Computed values

ordered Sr₀.₅Ca₀.₅Te [R-3m, #166]
functional: r2SCAN+rVV10 and r2SCAN
mean longitudinal polar phonon: 24 meV

Mg(ClO₃)₂·2H₂O [P2₁/c, #14]
functional: r2SCAN+rVV10
rms displacement along one axis at 0 K (Mg): 0.057 Å
rms displacement along one axis at 0 K (H): 0.150 Å
rms displacement along one axis at 0 K (Cl): 0.051 Å
rms displacement along one axis at 0 K (O): 0.072 Å